TS2 of aqueous F⁻ etching of the Si-N bond in Si(OH)₃-NH₂, a silicon nitride cluster, 6 further explicit waters, etchant at 1 mol/L, associative path; at this point: Si-N breaks | B3LYP-D4/C-PCM | Si-N distance (bond to the leaving group): 2.314 Å | magnitude of the imaginary frequency: 158 cm-1
the third transition state in the aqueous cleavage of the Si-N bond of SiF3-N(CH3)SiH3 (a cluster model of SiCN) by HF, 3 further explicit waters, etchant at 1 mol/L, associative path; at this point: Si-O forms | B3LYP-D4/C-PCM | Si-N distance (bond to the leaving group): 1.933 Å | magnitude of the imaginary frequency: 80 cm-1 | Si-O distance (forming bond): 3.012 Å | angle between the forming bond and the bond to the leaving group: 87 degrees